Formula; Space group; Case; Theory; Remark; Result
YSi; Cmcm; randomly placed Si vacancies, 6.2 per 100 lattice sites, or 12% of the Si sites, begun with parallel moments; DFT (PBEsol); relaxed without spin; "shortest Si–Si distance 2.42 Å; shortest Si–Y distance 2.83 Å; shortest Y–Y distance 3.43 Å"
niobium disilicide; P6_222; Co diffusing by the vacancy mechanism, at a Si lattice site with a paired Si vacancy, rich limits bounded by the pure elements or by spontaneously forming vacancies, no competing compounds included; optB86b-vdW on r2SCAN geometries; "the same calculation in r2SCAN missed its lab check; diffusion in real samples may be far faster"; "activation energy for diffusion including vacancy formation in the niobium-rich limit 2.13 eV; activation energy for diffusion including vacancy formation in the silicon-rich limit 2.93 eV"
trimolybdenum silicide; Pm-3n; Y diffusing by the vacancy mechanism, Mo-site substitutional–vacancy pair, vacancy also on the Mo site; RPBE on r2SCAN geometries; the same calculation in r2SCAN missed its lab check; Ea for diffusion at constant cv 2.47 eV
anatase TiO2 with 1 Be for Ti and 2 interstitial H in 16 formula units; -; lowest arrangement found, stress-free, space group P1, the ideal anatase cell's axes a ≤ b; r2SCAN+rVV10; this method missed its lab check; soft-mode dielectric strength normalised to the sum over all polar phonons (E ∥ c) 0.12
2H-molybdenum(IV) telluride; P6_3/mmc; Be substitutional on Mo (BeMo); r2SCAN+rVV10; this charge state isn't settled; "d_min(Be–Te), q = -1 2.54 Å; displacement of Be from the lattice site in charge state -1 1.34 Å"
the reaction Pt(Cp)* → Pt* + (Cp)* on Pt(111); -; -; r2SCAN+rVV10//rev-vdW-DF2; this method puts whole depositions too far uphill; reaction energy relative to isolated adsorbed species, without coadsorbate interactions -0.16 eV
GaEt3 adsorbed on bare hexagonal La2O3(0001); -; coverage 0.83 per nm², intact; r2SCAN+rVV10; -; "shortest Ga(adsorbate)-O(surface) bond length 1.98 Å; largest change in Ga-C bond length on adsorption 0.042 Å"
cleavage of the Si–Si bond in the Si cluster model Si(SiH3)F2-SiH3 by aqueous OH⁻; -; explicit solvation by 2 further H2O, 1 mol dm⁻³ etchant, by an associative mechanism; DLPNO-CCSD(T)/CBS//B3LYP-D4 plus ωB97M-V/SMD solvation; "this method missed its lab check; no saddle was found, so a constrained structure stands in for it; in ωB97M-V/SMD it lies below a neighboring minimum, so is no barrier from that side"; relative Gibbs energy of TS1 (Si-O formation, 25 °C, separated reactants taken as zero) 36.3 kJ mol⁻¹
bare Ge(100) p(2×2) surface with tilted dimers; -; "Cl atom (in Cl3Si; bonded to Si; one of 3 alike) of the adsorbed product of the step SiCl3* → SiCl2* + Cl* (earlier: Si2Cl6 dissociates at its bond to SiCl3; SiCl3 = trichlorosilyl), surface coverage 0.78 nm⁻²"; r2SCAN on r2SCAN+rVV10 geometries; the product may have lower forms; "ground-state Bader charge of Cl -0.75 e; Bader atomic charge q(Cl) in the core-hole final state, hole charge counted -0.02 e; gain in QTAIM electron population of the adsorbate due to the core hole (exaggerates the charge transfer) 0.32; range of initial-state Cl 2p3/2 core-level shifts among like atoms (max − min) 0.15 eV"
carborundum; P6_3mc; WZ, (10-10)[-12-10] shear loading, other σij = 0; r2SCAN meta-GGA; -; stiffness of the softest long-wavelength acoustic mode at a shear strain of 24.5% 43.5 GPa
Ni; Fm-3m; free-standing 0.99 nm diameter [110] nanowire, 18 atoms per repeat; DFT (PBEsol); -; "bond deficit of the ideal cut normalised to the bulk bond count (r_cut = 2.94 Å) 22 %; proportion of under-coordinated atoms in the unrelaxed, as-cut geometry 67 %"
magnesia; -; Re substitutional on Mg (ReMg), charge +3, spin 1, about D4h symmetry, nucleus: O with 6 Mg at 2.03 to 2.13 Å, 4.69 Å from the atom with the most spin, mean of 8 alike; r2SCAN on HSE06 geometries; -; "oxygen-17 quadrupole coupling constant (QCC) -0.19 MHz; net spin within the atom's Voronoi cell 0.001 electrons"